Calculated properties

* Y-Rh compound Y$_2$Rh in Fm$\bar{3}$m, #225: r2SCAN meta-GGA density 5.95 g/cm³, energy above competing phases 98 meV/atom, cohesive energy 5.13 eV/atom, states at Fermi level 1.04 per eV per atom
* scandium gallium rhodium oxide ScGa$_2$RhO$_6$ in P2$_1$/m, #11: r2SCAN meta-GGA density 5.59 g/cm³, energy above competing phases 23 meV/atom, cohesive energy 5.43 eV/atom
* KNaMgGeO4 in Pca21: r2SCAN+rVV10 density 3.35 g/cm³, energy above competing phases 3 meV/atom, cohesive energy 4.66 eV/atom
* radium lead oxide RaPbO$_3$ in I4/mcm, #140: r2SCAN meta-GGA density 9.77 g/cm³, energy above competing phases -28 meV/atom, cohesive energy 4.38 eV/atom, states at Fermi level 0.05 per eV per atom
* Ba2CuGa3 in P-6m2: r2SCAN+rVV10 density 5.54 g/cm³, energy above competing phases 59 meV/atom, cohesive energy 3.35 eV/atom, states at Fermi level 0.51 per eV per atom
* rubidium gallium telluride RbGaTe$_2$ in C2/m, #12: r2SCAN+rVV10 density 4.66 g/cm³, cohesive energy 3.04 eV/atom
* GeRuS in Pmn2$_1$, #31: r2SCAN+rVV10 density 7.21 g/cm³, energy above competing phases 20 meV/atom, cohesive energy 5.12 eV/atom
* Cu$_2$InAlSeS$_3$ in P1, #1: r2SCAN+rVV10 density 4.55 g/cm³, energy above competing phases 25 meV/atom, cohesive energy 4.07 eV/atom
* copper indium nitride Cu$_2$In$_9$N$_8$ in I$\bar{4}$m2, #119: r2SCAN meta-GGA density 7.02 g/cm³, energy above competing phases 69 meV/atom, cohesive energy 3.58 eV/atom, states at Fermi level 0.15 per eV per atom
* IrBeB in Pnma: HSE06 hybrid DFT density 11.90 g/cm³, energy above competing phases 146 meV/atom
* hafnium titanium nitride HfTi$_3$N$_5$ in Cm, #8: r2SCAN meta-GGA density 6.59 g/cm³, energy above competing phases 82 meV/atom, cohesive energy 6.66 eV/atom, states at Fermi level 0.22 per eV per atom
* Cu$_5$S$_2$Cl$_3$ in C2, #5: GGA-PBEsol density 4.46 g/cm³, energy above competing phases 30 meV/atom, states at Fermi level 0.62 per eV per atom
* V$_2$SiS$_4$ in Fd$\bar{3}$m, #227: r2SCAN+rVV10 density 3.51 g/cm³, energy above competing phases 59 meV/atom, cohesive energy 4.90 eV/atom
* AuCu3-type ThSn3 in Pm-3m: r2SCAN meta-GGA density 9.15 g/cm³, cohesive energy 4.35 eV/atom, states at Fermi level 0.686 per eV per atom [experiment: density 9.3 g/cm³ (L12, 298 K, X-ray powder diffraction)]
* Cd$_3$Si$_2$As$_2$Te$_4$ in I$\bar{4}$2d, #122: r2SCAN+rVV10 density 5.53 g/cm³, energy above competing phases 62 meV/atom, cohesive energy 2.97 eV/atom
* sodium palladium hydride Na$_3$PdH$_5$ in P4/mbm, #127: r2SCAN+rVV10 density 2.79 g/cm³, energy above competing phases 15 meV/atom, cohesive energy 2.46 eV/atom
* CuPd4O5 in P42/m: r2SCAN+U density 7.78 g/cm³, states at Fermi level 0.121 per eV per atom
* Hf-Ta-Pt compound Hf$_2$TaPt$_6$ in Cmcm, #63: r2SCAN meta-GGA density 18.82 g/cm³, energy above competing phases 31 meV/atom, cohesive energy 7.11 eV/atom, states at Fermi level 0.30 per eV per atom
* Hf2TiN2 in C2/m: r2SCAN meta-GGA density 11.04 g/cm³, energy above competing phases 28 meV/atom, cohesive energy 7.01 eV/atom, states at Fermi level 0.37 per eV per atom
* Ti2SiO5 in I41/amd: r2SCAN meta-GGA density 3.64 g/cm³, energy above competing phases 18 meV/atom, cohesive energy 6.62 eV/atom
* lithium copper telluride LiCuTe in I$\bar{4}$c2, #120: r2SCAN meta-GGA density 5.77 g/cm³, energy above competing phases 37 meV/atom, cohesive energy 3.18 eV/atom
* PtVB$_5$P$_6$O$_{26}$ in P2, #3: r2SCAN meta-GGA density 3.29 g/cm³, energy above competing phases 51 meV/atom, cohesive energy 5.79 eV/atom
* Lu2Mo2O7 in I41/a: r2SCAN+U density 8.18 g/cm³, energy above competing phases 5 meV/atom
* platinum gold hydride PtAu$_3$H$_2$ in Cmcm, #63: r2SCAN+D4 density 16.69 g/cm³, states at Fermi level 0.176 per eV per atom
* Sc$_4$As$_2$Se$_3$ in C2/m, #12, no spin: r2SCAN meta-GGA density 4.61 g/cm³, cohesive energy 4.99 eV/atom
* Sc3Se4 in C2/m: r2SCAN meta-GGA density 4.66 g/cm³, energy above competing phases -11 meV/atom, cohesive energy 5.14 eV/atom, states at Fermi level 0.34 per eV per atom
* iridium palladium germanide Ir$_2$Pd$_4$Ge in P4/mmm, #123: r2SCAN meta-GGA density 13.62 g/cm³, energy above competing phases 237 meV/atom, cohesive energy 4.95 eV/atom, states at Fermi level 0.53 per eV per atom
* SrCaAgInAs$_2$H$_2$ in Pmna, #53: r2SCAN meta-GGA density 5.35 g/cm³, energy above competing phases 59 meV/atom, cohesive energy 3.11 eV/atom
* rocksalt ZrC: r2SCAN meta-GGA density 6.56 g/cm³, energy above competing phases -65 meV/atom, cohesive energy 7.65 eV/atom, states at Fermi level 0.13 per eV per atom [experiment: density 6730 kg/m³, cohesive energy 7.93 eV per atom (NaCl type)]
* Co2Al2Si in P-3m1: r2SCAN meta-GGA density 5.24 g/cm³, energy above competing phases 31 meV/atom, cohesive energy 4.71 eV/atom, states at Fermi level 0.59 per eV per atom
* NbGeSiP$_4$ in R3m, #160: r2SCAN+D4 density 3.82 g/cm³, states at Fermi level 0.316 per eV per atom
* Os-Ta-In compound Os$_2$TaIn in Fm$\bar{3}$m, #225: r2SCAN+rVV10 density 17.52 g/cm³, cohesive energy 7.20 eV/atom, states at Fermi level 0.033 per eV per atom